| Compound | Symmetry | System | Functional | Remark | Result |
|---|---|---|---|---|---|
| trigonal ordered Ga0.5Al0.5N | P3m1 | Sn on the Ga site (site 1 of 2), 12.5% Sn doping | DFT-LDA | - | calculated largest energy gap near the Fermi level 2.291 eV; calculated electronic gap between occupied and empty levels 0.000 eV |
| W2SSe3 | Pmn21 | Sb substituting for Se (site 1 of 3), 8.33% Sb | PBE+D3(BJ) | - | calculated largest energy gap near the Fermi level 0.732 eV; calculated electronic gap between occupied and empty levels 0.000 eV |
| rhombohedral AgCoY2Sb2 | R3m | - | GGA-PBEsol | - | calculated largest energy gap near the Fermi level 0.438 eV; calculated electronic gap between occupied and empty levels 0.438 eV |
| monoclinic GeSi2N4 | Cc | - | GGA-PBE | - | calculated largest energy gap near the Fermi level 3.443 eV; calculated electronic gap between occupied and empty levels 3.443 eV |
| orthorhombic ordered Ge0.25Si0.75O2 | Cmmm | neutral O vacancy (site 2 of 3), supercell of 24 atoms | r²SCAN | - | calculated largest energy gap near the Fermi level 3.650 eV; calculated electronic gap between occupied and empty levels 3.650 eV |
| monoclinic mercurous sulfate (Hg2SO4) | P2/c | - | HSE06@PBE | - | calculated largest energy gap near the Fermi level 3.024 eV; calculated electronic gap between occupied and empty levels 3.024 eV |
| rhombohedral ordered Mg0.6Zn0.4O | R-3m | neutral Mg vacancy (site 2 of 2), supercell of 40 atoms | r²SCAN | - | calculated largest energy gap near the Fermi level 3.388 eV; calculated electronic gap between occupied and empty levels 0.000 eV |
| tetragonal ordered Hf0.5Zr0.5O2 | P-4m2 | neutral O vacancy (next to 2 Zr), supercell of 24 atoms | DFT-LDA | - | calculated largest energy gap near the Fermi level 2.776 eV; calculated electronic gap between occupied and empty levels 1.012 eV |
| orthorhombic ordered Hf0.25Ti0.75O2 | Immm | - | r²SCAN+D3(BJ)-ATM | - | calculated largest energy gap near the Fermi level 2.387 eV; calculated electronic gap between occupied and empty levels 2.387 eV |
| monoclinic ordered Sn0.5Ge0.25Si0.25O2 | C2 | - | HSE06@PBE | - | calculated largest energy gap near the Fermi level 4.382 eV; calculated electronic gap between occupied and empty levels 4.382 eV |
| orthorhombic cesium tetrafluorobromate (CsBrF4) | Immm | neutral F vacancy (site 1 of 3), supercell of 24 atoms | PBE0@PBE | doubtful | calculated largest energy gap near the Fermi level 3.482 eV |
| rhombohedral ordered AlP0.4As0.6 | R3m | neutral Al-on-P antisite (site 2 of 2), supercell of 70 atoms | PBE0 | doubtful | calculated largest energy gap near the Fermi level 1.269 eV |